Calculated properties

According to DFT (r2SCAN), an In atom (bonded to 5 O; 3.25 Å from the defect) at interstitial H (charge -1; as a hydroxyl; nearest metals Ga at 2.4 Å, In at 2.6 Å, Ga at 2.7 Å, Zn at 2.8 Å and In at 3.3 Å) in amorphous InGaZnO4 (remark: such values missed their lab check, which had only other elements; a learned potential made the glass; it may ionize in a larger cell; metals trap two of the electrons, and in HSE06 such forms are almost never as stable as charge +1) has a ¹¹⁵In quadrupole coupling C_Q (eQV_zz/h) of 142 MHz and an EFG asymmetry parameter η of 0.20.